First-principles data

| Compound | Symmetry | Case | Functional | Result |
|---|---|---|---|---|
| GeSi4C7 | P-6, No. 174 | - | PBE+D3(BJ) | lattice constant a 5.218 Å; lattice constant c 6.585 Å; density 2.877 g/cm³; mean distance to the nearest neighbour 1.672 Å |
| Pb2BiVO6 | Pmm2, No. 25 | - | DFT-PBEsol | lattice constant a 3.791 Å; lattice constant b 7.615 Å; lattice constant c 5.533 Å; density 8.008 g/cm³; mean distance to the nearest neighbour 2.017 Å |
| HfTiN2 | P4/mmm, No. 123 | +0.8% uniaxial strain along [110] | DFT-PBEsol | lattice constant a 3.104 Å; lattice constant c 4.361 Å; density 10.05 g/cm³; mean distance to the nearest neighbour 2.180 Å; shortest distance from N to its first shell of neighbours 2.180 Å; longest distance from N to its first shell of neighbours 2.205 Å |
| GeSiCSn | R3m | -2% biaxial strain in the (0001) plane | DFT-PBE | lattice constant a 3.695 Å; lattice constant c 18.70 Å; density 5.213 g/cm³; mean distance to the nearest neighbour 2.097 Å; shortest distance from Si to its first shell of neighbours 1.900 Å; longest distance from Si to its first shell of neighbours 1.900 Å |